Computed values

r²SCAN+rVV10 predicts that Cd at the Li position (CdLi) (9-fold site) in alpha-trilithium antimonide (1-in-18 replacement) has a calculated gap between filled and empty levels of 0.000 eV.
DFT-PBEsol predicts that a neutral S vacancy (VS) (site 3 of 5) in Hf2Sn2S7Te (Cm) (24-atom supercell) has a calculated gap between filled and empty levels of 0.190 eV.
DFT-r2SCAN predicts that Ir at the Ru position (IrRu) in RuNiGe2 (Pmn21) (1-in-8 replacement) has a calculated gap between filled and empty levels of 0.000 eV.
GFN1-xTB (tight binding) predicts that SiGe (Cm) has a calculated gap between filled and empty levels of 0.000 eV.
DFT (LDA) gives Tl at the Ge position (TlGe) (site 1 of 2) in ScGe2SbTe5 (P3m1) (25% Tl doping) a calculated gap between filled and empty levels of 0.000 eV.
HSEsol gives N at the O position (NO) (site 4 of 4) in Ba2SrHf3O9 (Cmmm) (1-in-18 replacement) a calculated gap between filled and empty levels of 2.263 eV, a net spin moment of the cell of 1 μB and a largest spin moment on one atom of 0.659 μB.
DFT-HSE06 gives neutral N at an interstitial site (N(i)) in manganous sulfide (MnS) (I-4m2) (32-atom supercell) a calculated gap between filled and empty levels of 0.833 eV, a net spin moment of the cell of 1 μB and a largest spin moment on one atom of 4.252 μB.
DFT-PBE predicts that Ga substituting for Mg in wurtzite MgTe (P63mc) (25% Ga) has a calculated gap between filled and empty levels of 0.000 eV.